Compound, Symmetry, Theory, CBM effective mass [m_e]
Fr3Ge2Cl7, "I4/mmm, tetragonal", r2SCAN+rVV10, 0.32
U4Ba3O12, "C2/m, monoclinic", r2SCAN+U, 4.90
cesium hexafluorophosphate, "R-3, rhombohedral", r2SCAN, 0.55
K2BaMnV2O8, P-3m1, r2SCAN+U, 3.80
ZnRb2O2, "Ibam, orthorhombic", r2SCAN, 0.35
Tutton salt Tl2Zn(SeO4)2·6H2O, -, r2SCAN, 1.20
C17H10BrNO4, "P21, monoclinic", r2SCAN+rVV10, 19.00
K2Sn(SO4)2, R-3m, r2SCAN, 1.20
PuCsSbO6, "Imma, orthorhombic", r2SCAN, 1.70
Nb2Ba4O9, "P63/m, hexagonal", r2SCAN, 1.20
PuK2RbO5, "Immm, orthorhombic", r2SCAN, 5.70
NaNdSe2, R-3m, r2SCAN+rVV10, 0.49